compound	space group	case	theory	remark	result
rocksalt AgCl	-	neutral vacant Ag site, Ag-rich environment, 32 atoms per supercell	LDA	-	E_f 0.06 eV
3C-SiC	F-43m	B substituting for Si, 1 in 27	GGA-PBEsol	doubtful: it includes the strain energy of another functional's geometry	ΔE_sub 2.47 eV